Computed values

We ran r2SCAN on monoclinic Ba1 Cu2 F8 [#5] (calculated at 300 K) and found that its frequency below which heat is carried in 100 nm grains (50%) is 37 cm-1 and its frequency below which heat is carried in 100 nm grains (90%) is 133 cm-1.
We ran r²SCAN+SOC on electron carriers in orthorhombic F1 O2 Ta1 [#74] and found that its highest power factor over relaxation time (with a coefficient of at least 100 microvolt per K, 300 K) is 11 ×10¹⁰ W/(m K² s).
We ran r2SCAN on monoclinic Ca2 Mg1 N2 [#14] and found that its strongest infrared line is 423 cm-1, its strongest infrared line's intensity is 768 km/mol, its total infrared intensity is 4443 km/mol and its highest polar longitudinal frequency is 598 cm-1.
We ran r²SCAN+U on monoclinic Ga1 Ni1 O4 Zn1 [#15] (calculated at 600 K) and found that its frequency below which heat is carried in 100 nm grains (50%) is 92 cm-1 and its frequency below which heat is carried in 100 nm grains (90%) is 234 cm-1.
When quadruple perovskite GdCu₃Fe₄O₁₂ is calculated with r²SCAN+U (remark: without LO-TO splitting), the top optical phonon is 604 cm-1.
When Ca2Pt3O8 [R-3m] is calculated with HSE06, the electronic permittivity is 4.74, the refractive index is 2.18, the birefringence is 0.492, the reflectance below the gap is 0.137 and the electronic polarisability is 22.8 Å³ per formula unit.
When electron carriers in orthorhombic Bi6 Ca4 O13 [#38] is calculated with r²SCAN+SOC, the Seebeck coefficient at 300 K (doping 1e+18 per cm³) is -545 μV/K, the Seebeck coefficient at 300 K (doping 1e+19 per cm³) is -346 μV/K, the Seebeck coefficient at 300 K (doping 1e+20 per cm³) is -147 μV/K and the Seebeck coefficient at 300 K (doping 1e+21 per cm³) is -22 μV/K.
We ran r²SCAN+rVV10 on tetragonal Se2 Sn1 [#122] (calculated at 600 K) and found that its lattice thermal conductivity is 0.65 W/(m K), its isotopically pure lattice thermal conductivity is 0.65 W/(m K), its lattice thermal conductivity in 100 nm grains is 0.58 W/(m K), its lattice thermal diffusivity is 0.49 mm²/s, its isochoric heat capacity is 1.34 MJ/(m³ K) and its heat capacity weighted anharmonic linewidth percent of frequency is 4.5.
We ran r2SCAN on YNbO4 [P2/c] (at 600 K) and found that its frequency below which heat is carried (50%) is 91 cm-1 and its frequency below which heat is carried (90%) is 382 cm-1.
We ran r²SCAN+SOC on electron carriers in hexagonal Ca2 I1 N1 [#194] and found that its highest power factor over relaxation time (300 K) is 12 ×10¹⁰ W/(m K² s), its highest power factor over relaxation time (600 K) is 30 ×10¹⁰ W/(m K² s) and its highest power factor over relaxation time (900 K) is 49 ×10¹⁰ W/(m K² s).
When holes in Re2SbO6 [C2/c] is calculated with HSE06+SOC, the Seebeck coefficient at 300 K (doping 1e+18 per cm³) is -4 μV/K, the Seebeck coefficient at 300 K (doping 1e+19 per cm³) is -4 μV/K, the Seebeck coefficient at 300 K (doping 1e+20 per cm³) is -4 μV/K and the Seebeck coefficient at 300 K (doping 1e+21 per cm³) is -5 μV/K.
We ran r²SCAN+SOC on electron carriers in monoclinic NH₄NaPO₃F·H₂O [#7] and found that its highest power factor over relaxation time (300 K) is 3.0 ×10¹⁰ W/(m K² s), its highest power factor over relaxation time (600 K) is 8.4 ×10¹⁰ W/(m K² s) and its highest power factor over relaxation time (900 K) is 15 ×10¹⁰ W/(m K² s).